With DFT-r2SCAN, we obtain for an O atom (bonded to 2 Ga and 1 Zn; 3.13 Å from the defect) at interstitial H (charge +1; as a hydroxyl; nearest metals Ga at 2.4 Å, Zn at 2.6 Å, Zn at 2.8 Å, Ga at 2.8 Å and In at 3.0 Å) in amorphous phase of In-Ga-Zn-O with 1:1:2 cation stoichiometry (remark: such values missed their lab check; a learned potential made the glass) an oxygen-17 quadrupolar coupling C_Q of -4.18 MHz and an electric field gradient asymmetry parameter of 0.44.
With r²SCAN with semicore states, we obtain for an O atom (bonded to 3 Ga at 1.87 to 1.98 Å) in amorphous InGaZnO4 (defect-free, quenched sample 8) (remark: such values missed their lab check; a learned potential made the glass) an oxygen-17 quadrupolar coupling C_Q of 3.21 MHz.
With LAK on r²SCAN geometries, we obtain for an O atom (bonded to 2 In and 1 Ga; 2.78 Å from the defect) at interstitial H (charge -1; as H on metal; nearest metals Ga at 1.8 Å, In at 1.8 Å, Zn at 2.5 Å, In at 2.8 Å and Ga at 2.8 Å) in amorphous phase of In-Ga-Zn-O with 4:2:3 cation stoichiometry (remark: such values missed their lab check; a learned potential made the glass; usually not the lowest form at this charge) an oxygen-17 quadrupolar coupling C_Q of 4.82 MHz.
With LAK on r²SCAN geometries, we obtain for an O atom (bonded to 1 In and 3 Zn; 3.81 Å from the defect) at an O vacancy (charge 0; the missing O was bonded to 4 Zn; nearest metals Zn at 1.7 Å, Zn at 1.9 Å, Zn at 1.9 Å, Zn at 3.0 Å and In at 3.4 Å) in amorphous phase of In-Ga-Zn-O with 1:1:4 cation stoichiometry (remark: such values missed their lab check; a learned potential made the glass) an oxygen-17 quadrupolar coupling C_Q of -2.75 MHz.
With DFT-r2SCAN, we obtain for an O atom (bonded to 2 In and 1 Ga; 3.61 Å from the defect) at an O vacancy holding one H (charge -1; as H on metal; the missing O was bonded to 3 In; nearest metals In at 2.1 Å, In at 2.2 Å, In at 2.4 Å, Ga at 2.9 Å and In at 3.5 Å) in amorphous In-Ga-Zn oxide (In:Ga:Zn = 10:1:1) (remark: such values missed their lab check; a learned potential made the glass; it may ionize in a larger cell; metals trap two of the electrons, and in HSE06 such forms are almost never as stable as charge +1; includes a lasting rearrangement of the glass) an oxygen-17 quadrupolar coupling C_Q of 3.82 MHz and an electric field gradient asymmetry parameter of 0.34.
Calculations on an O atom (bonded to 3 Ga and 1 Zn at 1.88 to 2.10 Å) in amorphous Ga-Zn oxide (Ga:Zn = 1:2) (defect-free, quenched sample 2) with HSE06 on r²SCAN geometries (remark: such values missed their lab check; a learned potential made the glass) yield an oxygen-17 quadrupolar coupling C_Q of 2.23 MHz.
Calculations on an O atom (bonded to 1 Ga and 3 Zn; to 1 Ga and 2 Zn without the defect; 3.53 Å from the defect) at interstitial H (charge +1; as a hydroxyl; nearest metals Zn at 2.2 Å, Zn at 2.4 Å, Ga at 2.4 Å, Zn at 2.5 Å and Zn at 2.5 Å) in amorphous phase of In-Ga-Zn-O with 1:3:2 cation stoichiometry with DFT-r2SCAN (remark: such values missed their lab check; a learned potential made the glass) yield an oxygen-17 quadrupolar coupling C_Q of 2.90 MHz and an electric field gradient asymmetry parameter of 0.63.
Calculations on an O atom (bonded to 1 In, 1 Ga and 2 Zn; 3.45 Å from the defect) at interstitial H (charge +1; as a hydroxyl; nearest metals Zn at 2.5 Å, In at 2.7 Å, Ga at 2.8 Å, Ga at 3.0 Å and In at 3.1 Å) in amorphous phase of In-Ga-Zn-O with 3:1:2 cation stoichiometry with LAK on r²SCAN geometries (remark: such values missed their lab check; a learned potential made the glass; the structure isn't a minimum in HSE06) yield an oxygen-17 quadrupolar coupling C_Q of -3.37 MHz.
Calculations on an O atom (bonded to 1 In and 3 Zn; 2.91 Å from the defect) at an O vacancy holding one H (charge -1; as H on metal; the missing O was bonded to 3 In and 1 Zn; nearest metals In at 1.7 Å, Zn at 2.0 Å, Zn at 2.2 Å, Zn at 2.7 Å and Zn at 3.0 Å) in non-crystalline In-Zn oxide of metal composition In:Zn = 1:3 with LAK on r²SCAN geometries (remark: such values missed their lab check; a learned potential made the glass; it may ionize in a larger cell; metals trap two of the electrons, and in HSE06 such forms are almost never as stable as charge +1; the sign means little, as η is near 1) yield an oxygen-17 quadrupolar coupling C_Q of 2.30 MHz.
Calculations on an O atom (bonded to 1 In, 1 Ga and 1 Zn; 3.78 Å from the defect) at an O vacancy holding one H (charge -1; as H on metal; the missing O was bonded to 2 In, 1 Ga and 1 Zn; nearest metals In at 2.1 Å, Zn at 2.1 Å, Ga at 2.1 Å, In at 2.2 Å and Zn at 3.3 Å) in amorphous phase of In-Ga-Zn-O with 2:1:3 cation stoichiometry with HSE06 on r²SCAN geometries (remark: such values missed their lab check; a learned potential made the glass; metals trap two of the electrons, and in HSE06 such forms are almost never as stable as charge +1; includes a lasting rearrangement of the glass) yield an oxygen-17 quadrupolar coupling C_Q of 5.32 MHz.
Calculations on an O atom (bonded to 1 In and 2 Ga; 3.07 Å from the defect) at an O vacancy holding one H (charge -1; as H on metal; the missing O was bonded to 1 In, 2 Ga and 1 Zn; nearest metals Zn at 1.5 Å, Ga at 1.8 Å, Ga at 2.1 Å, Zn at 2.6 Å and In at 3.6 Å) in amorphous In-Ga-Zn oxide (In:Ga:Zn = 2:3:1) with DFT-r2SCAN (remark: such values missed their lab check; a learned potential made the glass; metals trap two of the electrons, and in HSE06 such forms are almost never as stable as charge +1) yield an oxygen-17 quadrupolar coupling C_Q of 5.33 MHz and an electric field gradient asymmetry parameter of 0.82.
With LAK on r²SCAN geometries, we obtain for an O atom (bonded to 2 Ga and 2 Zn; 3.32 Å from the defect) at interstitial H (charge +1; as a hydroxyl; nearest metals Ga at 2.2 Å, Zn at 2.4 Å, Zn at 2.5 Å, Zn at 2.6 Å and Ga at 2.7 Å) in non-crystalline Ga-Zn oxide of metal composition Ga:Zn = 1:1 (remark: such values missed their lab check; a learned potential made the glass) an oxygen-17 quadrupolar coupling C_Q of 2.17 MHz.
With LAK on r²SCAN geometries, we obtain for an O atom (bonded to 3 In and 1 Zn; 3.65 Å from the defect) at interstitial H (charge -1; as a hydroxyl; nearest metals Ga at 2.7 Å, Zn at 2.7 Å, In at 2.9 Å, In at 2.9 Å and In at 3.1 Å) in amorphous phase of In-Ga-Zn-O with 2:2:1 cation stoichiometry (remark: such values missed their lab check; a learned potential made the glass; metals trap two of the electrons, and in HSE06 such forms are almost never as stable as charge +1) an oxygen-17 quadrupolar coupling C_Q of 1.31 MHz.
With DFT-r2SCAN, we obtain for an O atom (bonded to 4 In; 3.48 Å from the defect) at an O vacancy holding one H (charge +1; as H on metal; the missing O was bonded to 4 In; nearest metals In at 2.0 Å, In at 2.1 Å, In at 2.4 Å, In at 2.4 Å and In at 3.7 Å) in In2O3 (amorphous) (remark: such values missed their lab check; a learned potential made the glass) an oxygen-17 quadrupolar coupling C_Q of 3.11 MHz and an electric field gradient asymmetry parameter of 0.84.
Calculations on an O atom (bonded to 1 Ga and 2 Zn at 1.79 to 1.93 Å) in amorphous In-Ga-Zn oxide (In:Ga:Zn = 1:3:6) (defect-free, quenched sample 4) with DFT-r2SCAN (remark: such values missed their lab check; a learned potential made the glass; the sign means little, as η is near 1) yield an oxygen-17 quadrupolar coupling C_Q of -4.59 MHz and an electric field gradient asymmetry parameter of 0.97.
Calculations on an O atom (bonded to 1 In, 2 Ga and 1 Zn; 3.53 Å from the defect) at interstitial H (charge -1; as a hydroxyl; nearest metals Ga at 2.5 Å, Ga at 2.6 Å, Ga at 2.9 Å, Ga at 3.0 Å and Zn at 3.2 Å) in amorphous In-Ga-Zn oxide (In:Ga:Zn = 1:2:1) with LAK on r²SCAN geometries (remark: such values missed their lab check; a learned potential made the glass; metals trap two of the electrons, and in HSE06 such forms are almost never as stable as charge +1) yield an oxygen-17 quadrupolar coupling C_Q of -2.50 MHz.